According to r2SCAN+rVV10, a Si atom (bonded to 2 H and 2 I) of intact adsorbed SiH2I2 on Mo(110), with half a layer of O in threefold hollows (2×1) (coverage 0.89 per nm²) (remark: at best metastable, as a reacted form is lower) has a shortest bond length Si-H of 1.47 Å, a longest bond length Si-H of 1.48 Å, a shortest bond length Si-I of 2.44 Å, a longest bond length Si-I of 2.48 Å and a height above the adsorbate-free surface's top heavy atom of 2.9 Å.
According to r2SCAN+rVV10, a Si atom (bonded to 3 H and N) of gaseous (di-sec-butylamino)silane (SiH3(NsBu2)) (isolated gas-phase molecule) has a shortest bond length Si-H of 1.48 Å, a longest bond length Si-H of 1.49 Å and a bond length Si-N of 1.72 Å.
At the r2SCAN+rVV10 level, a Si atom (bonded to 3 H and N) of intact adsorbed trisilylamine on bare (111)-oriented copper surface (1.14 nm⁻² coverage) shows a shortest bond length Si-H of 1.48 Å, a longest bond length Si-H of 1.49 Å, a bond length Si-N of 1.76 Å and a height above the adsorbate-free surface's top heavy atom of 3.2 Å.
According to r2SCAN+rVV10, a Si atom (bonded to 2 H and 2 Cl, and to Ti and 2 Si of the surface) of intact adsorbed SiH2Cl2 on pristine C54 TiSi2(001) (0.64 nm⁻² coverage) (remark: the thin slab distorts; the surface is metastable, as it has a lower form; at best metastable, as a reacted form is lower) has a shortest bond length Si-H of 1.66 Å, a longest bond length Si-H of 1.70 Å, a bond length Si-Cl of 2.11 Å, a bond length Si-Ti (to the surface) of 2.57 Å, a bond length Si-Si (to the surface) of 2.58 Å and a height above the adsorbate-free surface's top heavy atom of 1.9 Å.
According to r2SCAN+rVV10, a Si atom (in H5Si2; bonded to 3 H and Si) of reacted Si2H6 (split into H5Si2 (on O) and H (on Al)) on pristine (0001) facet of α-phase Al2O3 (0.73 nm⁻² coverage) (remark: other products may be lower) has a shortest bond length Si-H of 1.47 Å, a longest bond length Si-H of 1.53 Å, a bond length Si-Si of 2.35 Å and a height above the adsorbate-free surface's top heavy atom of 2.6 Å.
At the r2SCAN+rVV10 level, a Si atom (in H7HfIN3Si; bonded to 2 H, N and I) of the adsorbed product of the step Hf-N-H* + SiH2I2 → Hf-N-SiH2I* + HI (earlier: HfCl4 binds at N-H and loses Cl as HCl, then NH3 replaces the grafted group's Cl with NH2, releasing HCl (three times)) on (0001)-oriented β-Si3N4 with surface concentrations of 6.0 × 10¹⁴ NH2/cm² and 6.0 × 10¹⁴ NH/cm² (0.67 nm⁻² coverage) (remark: the product may have lower forms) shows a shortest bond length Si-H of 1.47 Å, a longest bond length Si-H of 1.49 Å, a bond length Si-N of 1.68 Å, a bond length Si-I of 2.55 Å and a height above the adsorbate-free surface's top heavy atom of 3.2 Å.
At the r2SCAN+rVV10 level, a Si atom (in ClH2Si; bonded to 2 H and Cl, and to Al of the surface) of reacted SiH2Cl2 (split into ClH2Si (on Al) and Cl (on Al)) on bare (111)-oriented aluminum surface (0.91 nm⁻² coverage) (remark: other products may be lower) shows a shortest bond length Si-H of 1.48 Å, a longest bond length Si-H of 1.49 Å, a bond length Si-Cl of 2.23 Å, a bond length Si-Al (to the surface) of 2.48 Å and a height above the adsorbate-free surface's top heavy atom of 2.6 Å.